DFT results

r2SCAN meta-GGA run on NiPdAuZn3 in #139, biaxially strained by +1.5% in the (110) plane finished: volume = 13.9 Å³ per atom